DFT results

AlSc3N4 (space group P4/mmm, No. 123) by r2SCAN -> elastic tensor component C33 416.8 GPa, elastic tensor component C44 192.3 GPa, polycrystalline Poisson's ratio ν (Hill average) 0.189, longitudinal wave speed cL in a polycrystal 10.29 km/s, transverse elastic wave velocity in the polycrystal 6.372 km/s, ΘD (elastic) 948.7 K
Sn2CuNi (space group P-3m1, No. 164), using the AuCuSn2 cell parameters by WC -> DOS within ~0.4 eV of EF 0.509 states/eV per atom
Sc2YGa3N6 (space group Cm) by PBE -> volume per atom 11.7 Å^3/atom
Fe10V2Er (space group Immm, No. 71) by PBE -> cell length a 4.673 Å, b lattice parameter 8.395 Å, unit-cell edge length c 8.475 Å
orthorhombic perovskite ZrSrO3 (space group Pnma, No. 62) by HSE06@PBE -> calculated minimum direct band gap 5.687 eV
MoSi2-type CuHf2 (space group I4/mmm, No. 139) by LDA -> DOS within ~0.2 eV of EF 0.494 states/eV per atom, average band velocity magnitude at EF 4.084 10⁵ m/s
alpha-CsCl (space group Pm-3m), +1.5% biaxial strain in the (001) plane by PBE -> total (electronic + ionic) dielectric constant 11.2; vs measured: unstrained CsCl (Pm-3m): static permittivity = 7.2 (table mostly at 300 K)
ZnGeSe2 (space group P4mm) by PBE (remark: doubtful: it includes the strain energy of another functional's geometry) -> E_form -0.10 eV atom⁻¹